(010)-oriented Ba2N2At surface in C2/c, 4.4-Å-thick slab / PET-MAD-S 1.6 (machine-learned potential) / surface energy 0.41 J/m2
HfSnSSe3 in P3m1, neutral S-on-Se antisite (site 1 of 6), 36-atom cell, from the pure elements / PET-OMat-S+D3(BJ) (machine-learned potential) / formation energy -0.28 eV
Ti3Co2 in P4/mmm, Fe substituting for Co (13-fold site), 1 in 16 / PBEsol / substitution energy 0.00 eV
Sr2YSbO6 in P21/c / HSE06 / lattice constant a 5.799 Å / lattice constant b 5.857 Å / lattice constant c 10.05 Å / density 5.725 g/cm³ / mean distance to the nearest neighbour 2.119 Å / β of the conventional cell 125.0 °
MgBi4O8 in P1, As incorporated on the Bi sublattice (As_{Bi}) (site 3 of 4), 1 out of 8 / PET-MAD-S 1.6 (machine-learned potential) / substitution energy -2.40 eV
SrNi4O8 in R-3m / HSE12s / largest spin moment on one atom 1.808 μB
Ti4CoGe3 in I4/mcm / PBEsol / volume 14.5 Å³/atom
(10-10)-oriented Nb4V2C3 surface in P31m, 9.1-Å-thick slab / HSE06 / computed band gap 0.00 eV